Simulation summary

La2Nb2O5S2 in I4/mmm by r²SCAN → electrons per atom (filled shells, O 2p) 4.8, band centre from the Fermi level (filled shells, O 2p) -5.90 eV, electrons per atom (filled shells, S 3p) 4.7, band centre from the Fermi level (filled shells, S 3p) -4.08 eV
Sr3Ga8Ti3O20 in P-1 by r2SCAN+U → electrons per atom (filled shells, Ga 4s) 0.5, band centre from the valence band top (filled shells, Ga 4s) -8.23 eV, electrons per atom (filled shells, Ga 4p) 0.8, band centre from the valence band top (filled shells, Ga 4p) -6.00 eV, electrons per atom (filled shells, Ti 3d) 2.0, band centre from the valence band top (filled shells, Ti 3d) -4.30 eV
TaMoAu in P21/m by r²SCAN → electrons per atom (filled shells, Ta 5d) 3.9, band centre from the Fermi level (filled shells, Ta 5d) -2.79 eV, electrons per atom (filled shells, Mo 4d) 5.2, band centre from the Fermi level (filled shells, Mo 4d) -2.63 eV, electrons per atom (filled shells, Au 5d) 9.5, band centre from the Fermi level (filled shells, Au 5d) -5.62 eV
Sc2Ti3Sn4 in P21/c by r²SCAN → electrons per atom (filled shells, Sc 3d) 1.9, band centre from the Fermi level (filled shells, Sc 3d) -1.66 eV, electrons per atom (filled shells, Ti 3d) 2.9, band centre from the Fermi level (filled shells, Ti 3d) -1.42 eV, electrons per atom (filled shells, Sn 5s) 1.4, band centre from the Fermi level (filled shells, Sn 5s) -7.86 eV
ordered Zn2In0.5Ga0.5 in F-43m by r²SCAN → electrons per atom (filled shells, Ga 4s) 1.6, band centre from the Fermi level (filled shells, Ga 4s) -5.31 eV, electrons per atom (filled shells, Ga 4p) 2.6, band centre from the Fermi level (filled shells, Ga 4p) -3.91 eV
TlLaSiSe4 in P21/m by r2SCAN+rVV10 → electrons per atom (filled shells, Tl 6s) 1.9, band centre from the valence band top (filled shells, Tl 6s) -4.10 eV, electrons per atom (filled shells, Tl 6p) 0.9, electrons per atom (filled shells, La 5d) 1.7, electrons per atom (filled shells, La 4f) 0.2, band centre from the valence band top (filled shells, La 4f) -1.09 eV
Zn4AsNI2 in I-4 by r²SCAN → electrons per atom (filled shells, Zn 3d) 10, band centre from the valence band top (filled shells, Zn 3d) -6.27 eV, electrons per atom (filled shells, As 4s) 1.8, band centre from the valence band top (filled shells, As 4s) -10.25 eV, electrons per atom (filled shells, As 4p) 4.6, band centre from the valence band top (filled shells, As 4p) -1.76 eV
Rb2BaMgBi2 in Pmc21 by r2SCAN+rVV10 → electrons per atom (filled shells, Rb 4p) 6.0, band centre from the valence band top (filled shells, Rb 4p) -12.41 eV, electrons per atom (filled shells, Ba 5p) 6.0, band centre from the valence band top (filled shells, Ba 5p) -13.46 eV, electrons per atom (filled shells, Bi 6s) 1.8, band centre from the valence band top (filled shells, Bi 6s) -9.65 eV
SrGa in Cmcm by r²SCAN → electrons per atom (filled shells, Ga 4s) 1.4, band centre from the Fermi level (filled shells, Ga 4s) -5.75 eV, electrons per atom (filled shells, Ga 4p) 2.8, band centre from the Fermi level (filled shells, Ga 4p) -1.38 eV
Pb2AuUS5 in Cmc21 by r2SCAN+rVV10 → electrons per atom (filled shells, Pb 6s) 1.9, band centre from the valence band top (filled shells, Pb 6s) -7.40 eV, electrons per atom (filled shells, Pb 6p) 1.5, electrons per atom (filled shells, Au 5d) 9.5, band centre from the valence band top (filled shells, Au 5d) -3.59 eV, electrons per atom (filled shells, U 6d) 2.7
TaVTe3 in C2/m by r2SCAN+rVV10 → electrons per atom (filled shells, Te 5p) 4.2, band centre from the Fermi level (filled shells, Te 5p) -3.33 eV
Cu4Zn5Ga in C2/m by r²SCAN → electrons per atom (filled shells, Cu 3d) 9.8, band centre from the Fermi level (filled shells, Cu 3d) -3.59 eV, electrons per atom (filled shells, Zn 3d) 10, band centre from the Fermi level (filled shells, Zn 3d) -7.67 eV, electrons per atom (filled shells, Ga 4s) 1.5, band centre from the Fermi level (filled shells, Ga 4s) -6.86 eV
EuCu4Al8 in I4/mmm by r²SCAN → electrons per atom (filled shells, Al 3p) 2.3, band centre from the Fermi level (filled shells, Al 3p) -4.20 eV
Ag7Zn5Sn in Imm2 by r²SCAN → electrons per atom (filled shells, Sn 5p) 3.3, band centre from the Fermi level (filled shells, Sn 5p) -2.85 eV
LiMgBeH5 in C2/c by r²SCAN → electrons per atom (filled shells, H 1s) 1.4, band centre from the valence band top (filled shells, H 1s) -2.24 eV
PdSe2S4Cl2 in P-1 by r2SCAN+rVV10 → electrons per atom (filled shells, Pd 4d) 8.9, band centre from the valence band top (filled shells, Pd 4d) -2.25 eV, electrons per atom (filled shells, Se 4p) 3.8, electrons per atom (filled shells, S 3p) 4.1, electrons per atom (filled shells, Cl 3p) 5.5, band centre from the valence band top (filled shells, Cl 3p) -2.45 eV
Ge2SbS3 in P21/m by r2SCAN+rVV10 → electrons per atom (filled shells, S 3p) 4.4, band centre from the Fermi level (filled shells, S 3p) -3.60 eV
PbCdOCl2 in P21/c by r²SCAN → electrons per atom (filled shells, Pb 6s) 1.9, band centre from the valence band top (filled shells, Pb 6s) -5.33 eV, electrons per atom (filled shells, Pb 6p) 1.0, band centre from the valence band top (filled shells, Pb 6p) -2.04 eV, electrons per atom (filled shells, Cd 4d) 10, band centre from the valence band top (filled shells, Cd 4d) -6.66 eV
Zr2IrGe2 in C2/m by r²SCAN → electrons per atom (filled shells, Ge 4p) 3.0, band centre from the Fermi level (filled shells, Ge 4p) -3.66 eV
ordered Ge0.3125Si0.6875 in P1 by r²SCAN → electrons per atom (filled shells, Ge 4s) 1.3, band centre from the valence band top (filled shells, Ge 4s) -9.31 eV, electrons per atom (filled shells, Ge 4p) 2.8, band centre from the valence band top (filled shells, Ge 4p) -3.61 eV, electrons per atom (filled shells, Si 3p) 2.8, band centre from the valence band top (filled shells, Si 3p) -3.80 eV
Sr2PtSbN in P4/mmm by r2SCAN+rVV10 → electrons per atom (filled shells, N 2p) 4.3, band centre from the Fermi level (filled shells, N 2p) -4.69 eV
PtZr6N4 in Cmcm by r²SCAN → electrons per atom (filled shells, Pt 5d) 8.8, band centre from the Fermi level (filled shells, Pt 5d) -4.24 eV, electrons per atom (filled shells, Zr 4d) 2.7, band centre from the Fermi level (filled shells, Zr 4d) -3.29 eV, electrons per atom (filled shells, N 2p) 4.1, band centre from the Fermi level (filled shells, N 2p) -5.15 eV
ScPd3Si2 in C2/m by r²SCAN → electrons per atom (filled shells, Sc 3d) 1.8, band centre from the Fermi level (filled shells, Sc 3d) -2.15 eV, electrons per atom (filled shells, Pd 4d) 9.3, band centre from the Fermi level (filled shells, Pd 4d) -4.03 eV, electrons per atom (filled shells, Si 3p) 2.9, band centre from the Fermi level (filled shells, Si 3p) -3.83 eV
CsTb2Ag3Te5 in Cmcm by r2SCAN+rVV10 → electrons per atom (filled shells, Cs 5p) 6.0, band centre from the valence band top (filled shells, Cs 5p) -8.77 eV, electrons per atom (filled shells, Ag 4d) 9.9, band centre from the valence band top (filled shells, Ag 4d) -4.37 eV, electrons per atom (filled shells, Tb 5d) 2.0, electrons per atom (filled shells, Te 5s) 1.8
BaMg2In4Ga in R-3m by r²SCAN → electrons per atom (filled shells, Ga 4s) 1.3, band centre from the Fermi level (filled shells, Ga 4s) -5.62 eV, electrons per atom (filled shells, Ga 4p) 2.0, band centre from the Fermi level (filled shells, Ga 4p) -4.05 eV
Zn2(BO3)(OH)·H2O in P1 by r2SCAN+rVV10 → electrons per atom (filled shells, Zn 3d) 9.9, band centre from the valence band top (filled shells, Zn 3d) -3.93 eV, electrons per atom (filled shells, H 1s) 0.3, band centre from the valence band top (filled shells, H 1s) -6.62 eV, electrons per atom (filled shells, B 2p) 1.0, band centre from the valence band top (filled shells, B 2p) -4.61 eV
CrFe2Pt8 in C2/m by r²SCAN → electrons per atom (filled shells, Cr 3d) 4.8, band centre from the Fermi level (filled shells, Cr 3d) -2.18 eV, electrons per atom (filled shells, Fe 3d) 6.4, band centre from the Fermi level (filled shells, Fe 3d) -3.92 eV, electrons per atom (filled shells, Pt 5d) 9.0, band centre from the Fermi level (filled shells, Pt 5d) -3.61 eV
SrRhSn4 in Cmcm by r²SCAN → electrons per atom (filled shells, Rh 4d) 8.5, band centre from the Fermi level (filled shells, Rh 4d) -2.76 eV, electrons per atom (filled shells, Sn 5s) 1.6, band centre from the Fermi level (filled shells, Sn 5s) -7.31 eV, electrons per atom (filled shells, Sn 5p) 2.7, band centre from the Fermi level (filled shells, Sn 5p) -3.17 eV
Sc5AsTe5 in C2/m by r2SCAN+rVV10 → electrons per atom (filled shells, Sc 3d) 1.8, band centre from the Fermi level (filled shells, Sc 3d) -3.03 eV, electrons per atom (filled shells, As 4s) 1.6, band centre from the Fermi level (filled shells, As 4s) -11.46 eV, electrons per atom (filled shells, As 4p) 4.1, band centre from the Fermi level (filled shells, As 4p) -3.41 eV
La2IrGe3 in P6/mmm by r²SCAN → electrons per atom (filled shells, La 5d) 2.0, band centre from the Fermi level (filled shells, La 5d) -2.51 eV, electrons per atom (filled shells, La 4f) 0.2, band centre from the Fermi level (filled shells, La 4f) -1.68 eV, electrons per atom (filled shells, Ir 5d) 8.1, band centre from the Fermi level (filled shells, Ir 5d) -2.53 eV
Pr2ZrS5 in Pnma by r²SCAN → electrons per atom (filled shells, Pr 5d) 1.8, electrons per atom (filled shells, Zr 4d) 2.5, electrons per atom (filled shells, S 3p) 4.7, band centre from the valence band top (filled shells, S 3p) -2.45 eV
ordered PdPtSe0.5S1.5 in P-4m2 by r²SCAN → electrons per atom (filled shells, S 3p) 4.4, band centre from the Fermi level (filled shells, S 3p) -4.33 eV